trigonal Ge2Sb4Se3 (P-3m1, #164) was studied in r²SCAN+D4, where its magnetic moment equals 0.00 μB per atom.
Within DFT (r2SCAN), triclinic Ba2Ge2NiP5 (P1, #1) is found to have a formation energy of -0.65 eV per atom.
Within DFT (r2SCAN), tetragonal MgNb2Si (P42/mmc, #131) is found to have a density of 5.93 g/cm³, an energy above competing phases of 383 meV/atom, a cohesive energy of 4.92 eV/atom and a states at Fermi level of 0.57 per eV per atom.
Within DFT (r2SCAN), orthorhombic GeO7Y3 (C2221, #20) is found to have a shear modulus of 85 GPa and a Young's modulus of 218 GPa.
VMnIn2 (P4mm) was studied in DFT (r2SCAN), where its volume equals 18.8 Å³ per atom.
trigonal Be4O5V (P3m1, #156) was studied in r²SCAN+U, where its shear modulus equals 137 GPa and its Young's modulus equals 335 GPa.
Within r²SCAN+rVV10, SnOS (C2/c) is found to have a calculated least direct gap of 0.06 eV.
Mg2Cd3S5 (C2/m) was studied in the RPA on the volume (on r²SCAN's orbitals), where its volume by the RPA equals 18.99 Å³ per atom.